a (001)-oriented ScIrAl2 surface (Cmcm) (7.0 Å thick layer) was studied in TM, where its density of states within about 0.2 eV of the Fermi level equals 0.465 states/eV per atom.
Within HSE12s, a (11-20)-oriented NiAgAl3 surface (R3m) (8.5 Å thick layer) is found to have a density of states within about 0.2 eV of the Fermi level of 0.346 states/eV per atom.
Within WC, a (101)-oriented HfMoSi4 surface (P4/mmm) (12.0 Å thick layer) is found to have a density of states within about 0.2 eV of the Fermi level of 0.464 states/eV per atom.
a (0001)-oriented NbMo6 surface (R-3m) (12.7 Å thick layer) was studied in DFT (LDA), where its density of states within about 0.2 eV of the Fermi level equals 0.952 states/eV per atom.
D019 MoIr3 was studied in r2SCAN+SOC, where its density of states within about 0.2 eV of the Fermi level equals 0.587 states/eV per atom.
Within DFT-PBEsol, a (100)-oriented Tm2Au2In surface (P4/mbm) (3.9 Å thick layer) is found to have a density of states within about 0.2 eV of the Fermi level of 3.931 states/eV per atom, a spin polarisation near the Fermi level of -83.61 % and a largest spin moment on one atom of 1.233 μB.
The (010) surface of Sr2Pt2In (C2/c) (8.9 Å film) was studied in vdW-DF2, where its density of states within about 0.2 eV of the Fermi level equals 0.446 states/eV per atom.
A (100) film of PdAg3 (about 12 Å thick ({0001} on the underlying hexagonal axes)) was studied in MS1, where its density of states within about 0.2 eV of the Fermi level equals 0.267 states/eV per atom.
A two-dimensional (2D) nanosheet of GeSeTe (P3m1) (2L) was studied in r2SCAN+D3(BJ), where its density of states within about 0.2 eV of the Fermi level equals 0.505 states/eV per atom.
a (110)-oriented Ti2W surface (I4/mmm) (9.0 Å thick layer) was studied in r2SCAN+SOC, where its density of states within about 0.2 eV of the Fermi level equals 1.397 states/eV per atom.
Within DFT-HSE06, a (0001) film of Hf2Se (about 12 Å thick, with Sn for the outermost Hf) is found to have a density of states within about 0.2 eV of the Fermi level of 0.283 states/eV per atom.
Within DFT-r2SCAN, the (001) surface of UWC2 (Pnma) (16.5 Å film) is found to have a density of states within about 0.2 eV of the Fermi level of 0.914 states/eV per atom.
a (100)-oriented CaPdPtGe2 surface (I-4m2) (8.6 Å thick layer) was studied in MGGAC, where its density of states within about 0.2 eV of the Fermi level equals 0.481 states/eV per atom.
a (101)-oriented RhPt2 surface (I4_1/amd) (7.6 Å thick layer) was studied in DFT-r2SCAN, where its density of states within about 0.2 eV of the Fermi level equals 1.661 states/eV per atom.
a (100)-oriented CoPtCu surface (I4mm) (4.0 Å thick layer) was studied in DFT (LDA), where its density of states within about 0.2 eV of the Fermi level equals 1.246 states/eV per atom, its spin polarisation near the Fermi level equals -53.10 % and its largest spin moment on one atom equals 1.887 μB.
Within DFT-PBEsol, the (101) surface of Sr3Mg2 (P4/mmm) (12.3 Å film) (remark: doubtful) is found to have a density of states within about 0.2 eV of the Fermi level of 1.012 states/eV per atom.
Within r2SCAN+SOC, a (101)-oriented Ir3Ge surface (I4/mcm) (6.6 Å thick layer) is found to have a density of states within about 0.2 eV of the Fermi level of 0.822 states/eV per atom.
Within r2SCAN+SOC, the (110) surface of Li2PtAl (F-43m) (6.4 Å film) is found to have a density of states within about 0.2 eV of the Fermi level of 0.375 states/eV per atom.
Within DFT-r2SCAN, a (010) film of MnFe3Co (about 8 Å thick (on the ordered crystal's own axes)) is found to have a density of states within about 0.2 eV of the Fermi level of 0.678 states/eV per atom, a spin polarisation near the Fermi level of -57.31 % and a largest spin moment on one atom of 3.752 μB.
a (100)-oriented Ta3Nb2Fe surface (Cmmm) (9.0 Å thick layer) was studied in DFT-PBEsol, where its density of states within about 0.2 eV of the Fermi level equals 1.123 states/eV per atom, its spin polarisation near the Fermi level equals 1.56 % and its largest spin moment on one atom equals 0.724 μB.
A thin (010)-oriented layer of Ba2PtAuAl4 (around 8 Å in thickness, indices relative to the ordered structure's axes, outermost Al exchanged for Sn) was studied in GAM (remark: doubtful), where its density of states within about 0.2 eV of the Fermi level equals 0.456 states/eV per atom.
RuCo2Cu (I-4m2) was studied in DFT-HSE06, where its density of states within about 0.2 eV of the Fermi level equals 0.274 states/eV per atom, its spin polarisation near the Fermi level equals -18.89 % and its largest spin moment on one atom equals 2.248 μB.
a (110)-oriented LaNb2O6 surface (C2/m) (11.0 Å thick layer) was studied in BEEF-vdW, where its density of states within about 0.2 eV of the Fermi level equals 0.224 states/eV per atom.
Within DFT (LDA), a (100)-oriented Ti2ZnAl3 surface (Cmmm) (5.8 Å thick layer) is found to have a density of states within about 0.2 eV of the Fermi level of 0.818 states/eV per atom.